Computed values

gaseous Si(SiMe3)F2, name: difluoro(trimethylsilyl)silicon by CCSD(T)//ωB97X-D3(BJ) (remark: not checked against measurements) -> IE_v 7.75 eV, vertical electron affinity 0.97 eV, adiabatic electron affinity (EA_a) 1.60 eV, vertical detachment energy of the anion 2.11 eV
gaseous Mo(PhEt), name: (ethylbenzene)molybdenum by ωB97M-V//ωB97X-D3(BJ) (remark: not checked against measurements) -> IE_v 5.75 eV, IP_ad 5.76 eV, vertical electron affinity 0.32 eV, adiabatic electron affinity (EA_a) 0.38 eV, vertical detachment energy of the anion 0.34 eV
gaseous B2Br4, name: diboron tetrabromide by PBE0-D3(BJ)//ωB97X-D3(BJ) -> IE_v 9.71 eV, IP_ad 9.29 eV
gaseous AlH(OSiH3), name: hydrido(siloxo)aluminium by r²SCAN-D4//ωB97X-D3(BJ) (remark: not checked against measurements) -> IE_v 8.03 eV, IP_ad 7.17 eV, vertical electron affinity 0.79 eV, adiabatic electron affinity (EA_a) 1.18 eV, vertical detachment energy of the anion 1.67 eV
gaseous BF3(OH2), name: aquatrifluoroboron by PBE0-D3(BJ)//ωB97X-D3(BJ) (remark: not checked against measurements) -> IE_v 13.61 eV, first adiabatic ionization energy (cation fragmented but still loosely held together) 12.00 eV, adiabatic EA with the anion optimized to a complex of weakly interacting fragments 0.11 eV
gaseous PhOMe, name: anisole by B2GP-PLYP-D3(BJ)//ωB97X-D3(BJ) -> IE_v 8.38 eV, IP_ad 8.15 eV
gaseous AlMe(vinyl), name: methyl(vinyl)aluminium by B2GP-PLYP-D3(BJ)//ωB97X-D3(BJ) (remark: not checked against measurements) -> IE_v 7.03 eV, IP_ad 6.16 eV, vertical electron affinity 0.54 eV, adiabatic electron affinity (EA_a) 0.93 eV, vertical detachment energy of the anion 1.19 eV
gaseous CoBr3, name: cobalt tribromide by ωB97M-V//ωB97X-D3(BJ) (remark: not checked against measurements) -> IE_v 10.24 eV, ionization energy (adiabatic, cation rearranged) 9.51 eV, adiabatic electron affinity (EA_a) 4.66 eV